formula	system	functional	remark	result
otherwise H-saturated Ge(110)	reaction CH3* + H* → CH4(g) (recombinative desorption) at two bonded surface atoms (Ge-CH3 and Ge-H), 1.36 nm² simulation cell	transition-state theory on HSE06-D3(BJ)//r2SCAN+rVV10	r2SCAN+rVV10 missed its lab check on barriers; a higher saddle may lie on the way; the surface rearranged as it relaxed	lg(k/s⁻¹) at 300 °C -9.1; lg(k/s⁻¹) at 400 °C -5.7; lg(k/s⁻¹) at 500 °C -3.2
H-covered AlN(0001)-(2×2) surface with N adatoms	reaction Mg(C5H5)2(g) + H* → MgC5H5* + C5H6(g) (exchange with a surface group; the molecule's C atom bonds to the surface group's H atom, and the rest of the molecule stays on the surface) at a surface N adatom, 1.00 nm² simulation cell	transition-state theory on r2SCAN+rVV10	not checked against measurements; a higher saddle may lie on the way; the products lie above the transition state; the saddle covers only a later part of the step	log k (base 10, s⁻¹) relative to the beginning of the reaction pathway, T = 1100 °C 8.6; log k (base 10, s⁻¹) relative to the beginning of the reaction pathway, T = 1350 °C 9.2; log k (base 10, s⁻¹) relative to the beginning of the reaction pathway, T = 1600 °C 9.7
otherwise H-covered Si(110)	reaction SiH3CH3(g) → SiH2CH3* + H* (dissociative adsorption; SiH2CH3 goes to the Ge atom and H to the Si atom) at two bonded surface atoms (bare Si and bare Ge), 1.25 nm² cell	transition-state theory on HSE06-D3(BJ)//r2SCAN+rVV10 with a ωB97M-V cluster correction	r2SCAN+rVV10 missed its lab check on barriers	log₁₀ of the first-order rate constant for reaction from the adsorbed state, in s⁻¹, at 800 °C 9.7; log₁₀ of the first-order rate constant for reaction from the adsorbed state, in s⁻¹, at 1000 °C 10.1
α-cristobalite SiO2(101) with 4.9 single silanols per nm²	reaction O-H* + B2H6 → O-B2H5* + H2 (first ligand exchange), 1.63 nm² cell	transition-state theory on ωB97M-V//r2SCAN+rVV10 with a CCSD(T) cluster correction	r2SCAN+rVV10 missed its lab check on barriers; a lower path may exist; other bonds change too	log₁₀ of the first-order rate constant for reaction from the adsorbed state, in s⁻¹, at 300 °C 2.3; log₁₀ of the first-order rate constant for reaction from the adsorbed state, in s⁻¹, at 400 °C 3.7